First-principles data

We ran PET-OMat-S+D3(BJ) (machine-learned potential) on WMoS2Te2 in Pm (remark: without LO-TO splitting) and found that its highest optical phonon frequency at Γ is 411 1/cm. When In6Ga2As5Sb3 in Cm is calculated with DFT-HSE06, the theoretical width of the largest electronic gap close to E_F is 0.215 eV and the theoretical energy of the lowest unoccupied state relative to the highest occupied state is 0.215 eV. We ran MACE-MPA-0 (machine-learned potential) on HfLi3AuHg in P3m1 and found that its bulk modulus B is 39 GPa. When NiTi (001) in P2_1/m (13.9 Å thick) is calculated with DFT-PBEsol, the γ_surf is 2.0 J/m². We ran DFT-HSE06 on a neutral W monovacancy (6-fold site) in Ta2WAlC2 in P3m1 (48-atom simulation cell, with respect to the elemental phases) (remark: doubtful: it includes the strain energy of another functional's geometry) and found that its energy of formation is -0.2 eV. When the (100) surface of Zr2TaGe2 in P4/mbm (10.4 Å film) is calculated with DFT-HSE06, the work function φ is 3.8 eV. We ran HSE12s on the (11-20) surface of Nb3PdS6 in R-3 (11.6 Å film) (remark: doubtful: it includes the strain energy of another functional's geometry) and found that its γ_surf is 0.3 J/m². We ran DFT-r2SCAN on the (100) surface of Np2Rh2In in P4/mbm (3.7 Å film) and found that its density of states within about 0.2 eV of the Fermi energy is 0.651 states/eV per atom, its degree of spin polarisation around E_F is 8.45 % and its highest spin moment of any atom is 3.619 μB.